DFT results

baddeleyite-type hafnium dioxide, Y dopant on a Hf site adjacent to a Li interstitial defect (Y_Hf–Liᵢ) / DFT-HSE06 (remark: some electrons of Y_Hf–Li_i(-2) may be the host's own) / charge-state transition level (0/2-) referenced to the VBM: 5.61 eV / charge-state transition level (0/2-) under the CBM: 0.08 eV
rutile GeO2 (P42/mnm), Al on Ge's site next to a vacancy of O / PBE0 / charge-state transition level (+/-) referenced to the VBM: 3.34 eV